Compound & Symmetry & Case & Method & Remark & Result \\
\hline
Ni$_{3}$Pb & Pm-3m & - & GGA-PBEsol & doubtful: the average over energy may be far from the value at the Fermi level itself, and can even change the other way & density of electronic states g(E) within roughly 0.4 eV on either side of the Fermi level 0.918 states/eV per atom \\
Nb$_{2}$Ti$_{3}$ & I4/mmm & - & PET-MAD-S 1.6 (machine-learned potential) & without LO-TO splitting & highest-frequency Γ mode without LO–TO splitting 218 cm⁻¹ \\
Hf3V2Se9Te & P3m1 & neutral O interstitial, 45-atom cell & rVV10 & - & maximum spin magnetic moment on a single atom 1.345 μB \\
ordered Cs$_{0.5}$Na$_{0.5}$CdSb & P-3m1 & (11-20)-oriented surface, thickness t = 9.7 Å & HSE & doubtful: this k-mesh is coarse for a metal & electron affinity (EA) 2.62 eV \\